orthorhombic Li3AlGeO5 (Pna21, orthorhombic) | r²SCAN | highest polar longitudinal frequency 914 cm-1